{"compound": "hexagonal Cu3Al", "space_group": "P63/mmc, hexagonal", "method": "r²SCAN", "magnitude of e²qQ/h at the Al site [MHz]": 0.245, "highest ν_NQR(Al) [MHz]": 0.074}